First-principles data

Within PBEsol on HSE06 geometries, a complex of a vacancy on the N sublattice and a P dopant on a N site in gallium nitride (charge 0, spin 1/2, about Cs symmetry, nucleus: Ga with 4 N at 1.93 to 1.94 Å, 6.19 Å from the atom with the most spin) (remark: the isotropic part lacks core polarization) is found to have an isotropic hf interaction constant a of ⁶⁹Ga of 67.1 MHz and an anisotropic part (A∥ − a_iso)/2 of the ⁶⁹Ga hyperfine interaction of 4.99 MHz.
Within HSE06 hybrid DFT, a complex of a vacancy on the Ga sublattice and a N dopant on an O site in β-gallium oxide (C2/m) (charge -1, spin 1/2, on the Ga site with 4 O at a mean 1.84 Å and the O site with 3 Ga at a mean 1.87 Å, about C1 symmetry, nucleus: Ga with 3 O at 1.83 to 1.88 Å and 1 N at 1.93 Å, 1.93 Å from the atom with the most spin) (remark: this charge is never the stable one; the isotropic part lacks core polarization) is found to have an isotropic hf interaction constant a of ⁶⁹Ga of -109 MHz and an anisotropic part (A∥ − a_iso)/2 of the ⁶⁹Ga hyperfine interaction of 5.98 MHz.
A complex of interstitial O and an Al dopant on a Zn site in IGZO (P2/m) (Ga and Zn ordered in rows, charge 0, spin 1/2, about C1 symmetry, nucleus: Ga with 5 O at 1.82 to 2.18 Å, 1.82 Å from the atom with the most spin) was studied in HSE06 hybrid DFT (remark: this charge is never the stable one; the isotropic part lacks core polarization), where its isotropic hf interaction constant a of ⁶⁹Ga equals -67.4 MHz and its anisotropic part (A∥ − a_iso)/2 of the ⁶⁹Ga hyperfine interaction equals 1.25 MHz.